When 1T-cobalt ditelluride is calculated with anisotropic Eliashberg theory in r²SCAN, the superconducting temperature by anisotropic Eliashberg theory in r2SCAN is 0.9 K.
We ran anisotropic Eliashberg theory in r²SCAN on cubic lithium palladium arsenide Li2PdAs in F-43m and found that its superconducting temperature by anisotropic Eliashberg theory in r2SCAN is 3.9 K.
When LiTi2Rh4In in P4/mmm is calculated with anisotropic Eliashberg theory in r²SCAN, the superconducting temperature by anisotropic Eliashberg theory in r2SCAN is 0.0 K.
We ran anisotropic Eliashberg theory in r²SCAN on hexagonal PtPb and found that its superconducting temperature by anisotropic Eliashberg theory in r2SCAN is 2.9 K.
We ran anisotropic Eliashberg theory in r²SCAN on TiVMoB2 in Pmc21 and found that its superconducting temperature by anisotropic Eliashberg theory in r2SCAN is 0.0 K.
We ran anisotropic Eliashberg theory in r²SCAN on Ir3Te5Se in P31m and found that its superconducting temperature by anisotropic Eliashberg theory in r2SCAN is 6.6 K.
We ran anisotropic Eliashberg theory in r²SCAN on tetragonal niobium molybdenum silicide Nb2MoSi2 in P4/mbm and found that its superconducting temperature by anisotropic Eliashberg theory in r2SCAN is 2.3 K.
When LaAl2 (Fd-3m) is measured, the superconducting temperature is 3.28 K (MgCu2 type). We ran anisotropic Eliashberg theory in r²SCAN on cubic Laves phase lanthanum dialuminide and found that its superconducting temperature by anisotropic Eliashberg theory in r2SCAN is 3.2 K.
We ran anisotropic Eliashberg theory in r²SCAN on cubic calcium indium nitride Ca3InN in Pm-3m and found that its superconducting temperature by anisotropic Eliashberg theory in r2SCAN is 0.0 K.
When NbRu2Zn in Fm-3m is calculated with anisotropic Eliashberg theory in r²SCAN, the superconducting temperature by anisotropic Eliashberg theory in r2SCAN is 1.5 K.
We ran anisotropic Eliashberg theory in r²SCAN on hexagonal zirconium beryllium boride ZrBeB in P6_3/mmc and found that its superconducting temperature by anisotropic Eliashberg theory in r2SCAN is 1.4 K.
When PdH (Fm-3m) is measured, the superconducting temperature is 9.1 K. When zinc-blende palladium hydride is calculated with anisotropic Eliashberg theory in r²SCAN, the superconducting temperature by anisotropic Eliashberg theory in r2SCAN is 0.3 K.